Computed values

LiAgAl2Sn2Se8 in Imm2, +1% uniaxial strain along [001]; HSE12s; E_onset (α = 10 μm⁻¹): 2.812 eV; reflectance R at λ = 589 nm: 24.18 %; refractive index at 589 nm: 2.877; k at 589 nm: 0.384; refractive index at 193 nm: 2.277; k at 193 nm: 2.391
BeAg2GeTe3S in P1; rMGGAC; E_onset (α = 10 μm⁻¹): 1.982 eV; reflectance R at λ = 589 nm: 34.80 %; refractive index at 589 nm: 3.626; k at 589 nm: 0.920; refractive index at 193 nm: 1.942; k at 193 nm: 1.948
Pb3 Se1 Te3 Zn1 in #156; DFT-r2SCAN; E_onset (α = 10 μm⁻¹): 1.866 eV; reflectance R at λ = 589 nm: 29.87 %; refractive index at 589 nm: 3.306; k at 589 nm: 0.561; refractive index at 193 nm: 0.951; k at 193 nm: 1.825
Ba3Ga3Si2SbO14 in P321; DFT-r2SCAN; E_onset (α = 10 μm⁻¹): 5.128 eV; reflectance R at λ = 589 nm: 8.402 %; refractive index at 589 nm: 1.816; k at 589 nm: 0.000; refractive index at 193 nm: 2.066; k at 193 nm: 0.180